First-principles data

GaAlAsSb [R3m, No. 160], (0001) plane strained biaxially by +2% by PBE => E(ε) − E(0) 7.816 meV per atom, mean in-plane normal stress in the tension-positive convention 2.337 GPa
MoP [P-6m2], -0.8% biaxial strain in the (0001) plane by PET-MAD-S 1.6 (machine-learned potential) => E(ε) − E(0) 2.087 meV per atom, mean in-plane normal stress in the tension-positive convention -2.818 GPa